Calculated properties

Ti4CoNi3 [No. 51] by DFT-r2SCAN → Ti 3d orbital occupancy per atom 2.9, titanium 3d band centre (filled states only, Fermi level at zero) -2.24 eV, Co 3d orbital occupancy per atom 7.8, cobalt 3d band centre (filled states only, Fermi level at zero) -2.68 eV, Ni 3d orbital occupancy per atom 8.8, nickel 3d band centre (filled states only, Fermi level at zero) -2.54 eV
Ca4SbS2 [Cmcm] by r2SCAN+rVV10 → splitting between the top valence band and the next same-spin band 0.00 eV
Zr4CuAg [P4/mmm] by DFT-r2SCAN → CIELAB lightness L* 80, a* 1, b* value -5, CIE 1976 a,b chroma 5
TiAu4Zn5 [No. 123] by DFT-r2SCAN → worst-axis resistivity scaling figure of merit ρ0 × λ 18.3 ×10⁻¹⁶ Ω m², degree of spin polarization of the current -2 %
CaCo2GeN [No. 63] by DFT-r2SCAN → Fermi-level density of states 0.32 per eV per atom
AgSe3 [No. 139] by DFT-r2SCAN → Drude plasma energy ħΩ_p 6.03 eV, rms band velocity at the Fermi level 11.9 ×10⁵ m/s, interconnect figure of merit ρλ 18.0 ×10⁻¹⁶ Ω m², plasma frequency along the direction where it is lowest 2.64 eV, largest intraband plasma frequency 7.14 eV, figure of merit ρλ along the optimal transport axis 13.5 ×10⁻¹⁶ Ω m²
Li4CrW3O12 [P1] by r2SCAN+U → principal component of the electric field gradient at the chromium site 1.43 ×10²¹ V/m², electric field gradient asymmetry η at the chromium nucleus 0.31, magnitude of CQ(Cr) 5.19 MHz, frequency of the uppermost Cr NQR line 2.64 MHz
LiAc3Ti2O9 [No. 164] by DFT-HSE06 → calculated band-gap energy 4.5 eV